A film with its surfaces parallel to the (110) planes of Cr4Al intermetallic (t_film ≈ 9 Å, surface ∥ parent {310}_cubic, outermost Cr → Mo) was studied in HISS, where its density of states within about 0.2 eV of the Fermi level equals 0.454 states/eV per atom. lanthanum aluminum gallium oxide (La4Al3GaO12) (space group P-1) was studied in PBEsol, where its formation energy equals -3.2 eV per atom. ScYCS (space group P6_3mc) was studied in HISS, where its computed widest gap near the Fermi level equals 0.958 eV and its computed gap between filled and empty levels equals 0.958 eV. The (11-20) surface of CsClF6 (space group R-3m) (14.3 Å film) was studied in PET-MAD-S 1.6 (machine-learned potential), where its surface energy equals 0.1 J/m². Within HSE06, I substituting for Se in Cu3SbSe4 (space group P-43m) (substitution level 1/16) is found to have a substitution energy of 0.3 eV. zinc tin sulfide (Zn2SnS4) (space group P-42m) was studied in HSEsol, where its computed band gap equals 2.3 eV. cadmium mercury telluride (Cd2Hg5Te7) (space group I-4m2) was studied in LC-ωPBE, where its computed widest gap near the Fermi level equals 4.315 eV and its computed gap between filled and empty levels equals 4.315 eV. Within PBEsol, As substituting for Si (site 2 of 2) in Ti10Ge3Si3 (space group Amm2) (substitution level 1/6) is found to have a density of states within about 0.4 eV of the Fermi level of 0.739 states/eV per atom. Zr substituting for Sc (next to 1 As, 3 P and 2 S) in Sc6As2P3S (space group P-1) (substitution level 1/18) was studied in r2SCAN+rVV10 (remark: doubtful: it includes the strain energy of another functional's geometry), where its substitution energy equals 0.7 eV. Within PBEsol, a sheet of HfMoSn2Se8 (space group C2/m) (1 layer) (remark: not the ground state; doubtful: it includes the strain energy of another functional's geometry) is found to have a formation energy of -0.5 eV per atom. Within LDA, Cs2IBr3F2 (space group I4mm) is found to have a volume of 32 Å³ per atom. NiAgRuCu2Al5 (space group Cm) was studied in HSE06, where its volume equals 15 Å³ per atom.